| Compound | Case | Theory | Remark | Initial-state O 1s core-level binding energy shift relative to the O average in the defect-free film [eV] | Initial-state O 1s core-level shift (CLS) from the same atom's binding energy in the pristine structure [eV] |
|---|---|---|---|---|---|
| amorphous multicomponent oxide with In, Ga and Zn cations in a mole ratio of 3:1:1 | O atom (bonded to 2 In and 1 Ga; 3.71 Å from the defect) at an O vacancy (charge 0; the missing O was bonded to 2 In and 1 Ga; nearest metals In at 1.6 Å, Ga at 1.7 Å, In at 2.2 Å, In at 3.1 Å and Zn at 3.5 Å) | r2SCAN meta-GGA | not checked against measurements; a learned potential made the glass; with the core hole its sign may differ | 0.21 | 0.06 |
| gallium zinc oxide (amorphous, 1 Ga per 1 Zn) | O atom (bonded to 3 Ga; 3.57 Å from the defect) at interstitial H (charge -1; as a hydroxyl; nearest metals Zn at 2.4 Å, Zn at 2.5 Å, Ga at 2.6 Å, Zn at 2.7 Å and Ga at 2.9 Å) | r2SCAN meta-GGA | not checked against measurements; a learned potential made the glass; metals trap two of the electrons; without the cell's charged background, about 0.2 eV higher per unit of positive charge; with the core hole its sign may differ | 0.33 | 0.09 |